Simulation summary

[HSE06 hybrid DFT] AlN, Si–Sc defect pair (SiAl–ScAl), charge 0, spin 1/2, about C1 symmetry, nucleus: Sc with 4 N at 2.05 to 2.13 Å, part of the defect and with the most spin (remark: transition-metal guests' couplings missed their lab check; the orbital term is left out, and may be large): ⁴⁵Sc principal hyperfine coupling constant (smallest in magnitude) = 26.4 MHz, middle-magnitude principal ⁴⁵Sc HFCC = 42.5 MHz, largest-magnitude principal value of the ⁴⁵Sc hyperfine tensor = 142 MHz, ⁴⁵Sc hyperfine A_iso (core-polarization term) = -47.7 MHz
[HSE06 hybrid DFT] 4H-SiC, Sc–Cl defect pair (ScSi–ClC), 4H polytype, charge +1, spin 1/2, on the quasi-cubic site of C and the quasi-cubic site of Si, about Cs symmetry, nucleus: Sc with 4 C at 2.06 to 2.36 Å and 1 Cl at 2.49 Å, part of the defect, 4.11 Å from the atom with the most spin (remark: transition-metal guests' couplings missed their lab check): ⁴⁵Sc principal hyperfine coupling constant (smallest in magnitude) = -0.37 MHz, middle-magnitude principal ⁴⁵Sc HFCC = -0.38 MHz, largest-magnitude principal value of the ⁴⁵Sc hyperfine tensor = 1.13 MHz, ⁴⁵Sc hyperfine A_iso (core-polarization term) = -0.28 MHz
[HSE06 hybrid DFT] GaN, N–Sc defect pair (N_i–Sc_Ga), charge +2, spin 1/2, about Cs symmetry, nucleus: Sc with 6 N at 2.02 to 2.40 Å, part of the defect, 2.36 Å from the atom with the most spin (remark: transition-metal guests' couplings missed their lab check): ⁴⁵Sc principal hyperfine coupling constant (smallest in magnitude) = -12.6 MHz, middle-magnitude principal ⁴⁵Sc HFCC = -15.7 MHz, largest-magnitude principal value of the ⁴⁵Sc hyperfine tensor = -17.7 MHz, ⁴⁵Sc hyperfine A_iso (core-polarization term) = -2.00 MHz